DFT-r2SCAN gives In<sub>3</sub>Rh [Cmcm] a field gradient Vzz (Rh) of -3.70 ×10²¹ V/m² and a field gradient's asymmetry (Rh) of 0.90.
r2SCAN+rVV10 predicts that BiCsBr<sub>4</sub> [P2<sub>1</sub>/c] has a mean Bader charge (Cs) of 0.87 e, a mean Bader charge (Bi) of 1.51 e and a mean Bader charge (Br) of -0.60 e.
r2SCAN+rVV10 gives GaYbRbTe<sub>3</sub> [Cmcm] a sizes of spin moments (with spin-orbit coupling, Yb) of 0.15 μB and a net spin moment (with spin-orbit coupling) of 0.16 μB per formula unit.
r2SCAN+rVV10 gives CuH<sub>8</sub>C<sub>10</sub>O<sub>4</sub>F<sub>6</sub> [P-1] a field gradient Vzz (Cu) of -4.41 ×10²¹ V/m², a field gradient's asymmetry (Cu) of 0.95, a quadrupole coupling size (Cu) of 23.5 MHz and a highest NQR line (Cu) of 13.4 MHz.
DFT-r2SCAN predicts that Pt<sub>3</sub>La<sub>3</sub>Ca [R-3] has a permittivity at 633 nm (ε1) of -2.6 and a permittivity at 633 nm (ε2) of 10.
r2SCAN+rVV10 gives KCaBiBr6 [P-31c] a formation energy of -1.6 eV/atom.
r2SCAN+rVV10 gives PtRh3Se8 [C2/m] an electrons per atom (filled shells, Pt 5d) of 8.4, a band centre from the Fermi level (filled shells, Pt 5d) of -3.87 eV, an electrons per atom (filled shells, Rh 4d) of 7.9, a band centre from the Fermi level (filled shells, Rh 4d) of -2.50 eV, an electrons per atom (filled shells, Se 4p) of 4.2 and a band centre from the Fermi level (filled shells, Se 4p) of -3.31 eV.
DFT-r2SCAN gives AlRhFeMn [P-4m2] a mean Bader basin volume (Mn) of 10.9 Å³, a mean Bader basin volume (Fe) of 13.9 Å³, a mean Bader basin volume (Rh) of 21.2 Å³ and a mean Bader basin volume (Al) of 6.7 Å³.
DFT-r2SCAN predicts that OsBiSe [P2<sub>1</sub>/c] has a formation energy of 0.0 eV/atom.
r2SCAN+rVV10 predicts that KSb<sub>2</sub>F<sub>7</sub> [P2<sub>1</sub>/c] has an energy above hull of 0.0 meV/atom, a cohesive energy of 3.96 eV/atom, a density of 4.34 g/cm³ and a formation energy with spin-orbit coupling of -2.675 eV/atom.
DFT-r2SCAN gives SnLa<sub>2</sub>O<sub>2</sub>Se<sub>3</sub> [Pnma] a distance to the next valence band of 0.00 eV.
DFT-r2SCAN gives ZnCuSe<sub>2</sub> [R3m] a reflectance (450 nm) of 10 %, a reflectance (550 nm) of 4 %, a reflectance (633 nm) of 12 % and a reflectance (650 nm) of 28 %.
DFT-r2SCAN gives Pt<sub>2</sub>NaS<sub>3</sub> [P6<sub>3</sub>mc] a computed least direct gap with spin-orbit coupling of 1.40 eV.
DFT-r2SCAN predicts that Zn<sub>15</sub>Mg<sub>2</sub>Ca<sub>2</sub> [R-3m] has a nearest neighbours (Zn–Zn) of 2.58 Å, a nearest neighbours (Mg–Zn) of 2.74 Å and a nearest neighbours (Ca–Zn) of 3.15 Å.
r2SCAN+U predicts that BaNi2Sc8O15 [Cmc21] has a quadrupole coupling size (Ni) of 3.68 MHz and a highest NQR line (Ni) of 1.87 MHz.
DFT-r2SCAN predicts that AmSr<sub>2</sub>SbO<sub>6</sub> [P2<sub>1</sub>/c] has a quadrupole coupling size (Sb) of 19.3 MHz and a highest NQR line (Sb) of 5.24 MHz.